DFT results

According to r²SCAN, an O atom (bonded to 2 In and 2 Zn at 1.98 to 2.24 Å) in indium zinc oxide (amorphous, 1 In per 2 Zn) (undefected host, quenched structure no. 7) (remark: such values missed their lab check; a learned potential made the glass) has a ¹⁷O quadrupole coupling C_Q (eQV_zz/h) of -3.04 MHz and an asymmetry parameter of the nuclear quadrupole interaction of 0.68. According to r²SCAN, Mo substituting for Ni at the Σ11 (113)[1-10] symmetric tilt grain boundary in fluorite NiSi2 (substituting for Ni 1.4 Å from the boundary plane, one solute atom per 0.72 nm²) (remark: not checked against measurements) has a segregation energy E_seg (zero: solute substituting in bulk NiSi2, negative: bound) of -0.26 eV.